Simulation summary

orthorhombic Pr2Cu2O5 (Pbam, #55)
functional: DFT-r2SCAN
1D u_rms(Pr) at 0 K: 0.034 Å
1D u_rms(Cu) at 0 K: 0.038 Å
1D u_rms(O) at 0 K: 0.059 Å

YIrSn (Pnma)
functional: DFT-r2SCAN
1D u_rms(Y) at 0 K: 0.040 Å
1D u_rms(Ir) at 0 K: 0.032 Å
1D u_rms(Sn) at 0 K: 0.035 Å

SrTi4(AsO4)6 (R-3)
functional: DFT-r2SCAN
1D u_rms(Sr) at 0 K: 0.055 Å
1D u_rms(Ti) at 0 K: 0.040 Å
1D u_rms(As) at 0 K: 0.036 Å
1D u_rms(O) at 0 K: 0.062 Å

cubic Sc4C3 (I-43d, #220)
functional: DFT-r2SCAN
1D u_rms(Sc) at 0 K: 0.041 Å
1D u_rms(C) at 0 K: 0.061 Å

tetragonal Fe2Co3 (I4/mmm, #139)
functional: DFT-r2SCAN
1D u_rms(Fe) at 0 K: 0.037 Å
1D u_rms(Co) at 0 K: 0.037 Å

orthorhombic Ca3BiO3Cl3 (Pnma, #62)
functional: DFT-r2SCAN
1D u_rms(Ca) at 0 K: 0.054 Å
1D u_rms(Bi) at 0 K: 0.033 Å
1D u_rms(O) at 0 K: 0.059 Å
1D u_rms(Cl) at 0 K: 0.064 Å

spinel Y2CdSe4 (Fd-3m, #227)
functional: r2SCAN+rVV10
1D u_rms(Y) at 0 K: 0.043 Å
1D u_rms(Cd) at 0 K: 0.044 Å
1D u_rms(Se) at 0 K: 0.044 Å

rhombohedral CoMn3O8 (R-3m, #166)
functional: r2SCAN+U+rVV10
1D u_rms(Co) at 0 K: 0.035 Å
1D u_rms(Mn) at 0 K: 0.036 Å
1D u_rms(O) at 0 K: 0.051 Å